First-principles data

Q: What does PET-OMat-S (machine-learned potential) give for ScZrRuRh (F$\bar{4}$3m)?
A: The bulk modulus B$_0$ is 154 GPa.

Task: estimate the PET-MAD-S 1.6 (machine-learned potential) result for CdP$_2$ (cadmium diphosphide) (I4$_1$22).
Answer: enthalpy of formation -0.2 eV atom⁻¹

Task: estimate the HSE06 result for Ca$_2$ScSe$_3$ (Immm).
Answer: volume 24 Å³/atom

Q: What does r²SCAN give for ZnHg$_3$Se$_4$ (Amm2)?
A: The volume is 29 Å³/atom.

Q: What does HSEsol give for Cu$_2$ZnAl (Fm$\bar{3}$m) (constrained to the Ir$_2$ZnAl lattice)?
A: The density of states N(E) averaged over approximately E$_F$ ± 0.2 eV is 0.148 states/eV per atom.

Q: What does r2SCAN+SOC give for ScZrPd4Ga2 (P-6m2)?
A: The enthalpy of formation is -0.8 eV atom⁻¹.

Task: estimate the PBEsol+D3(BJ) result for LiGaS$_2$ (lithium gallium disulfide) (P$\bar{4}$m2).
Answer: electron effective mass m* 0.24 mₑ

Q: What does HSE06 give for Na$_3$BiS$_4$ (I$\bar{4}$3m)?
A: The theoretical density is 3.539 g/cc, the average nearest-neighbor distance ⟨d$_{NN}$⟩ is 2.637 Å, the lattice parameter a is 7.251 Å and the average of the 4 shortest interatomic distances from the Bi site is 2.432 Å.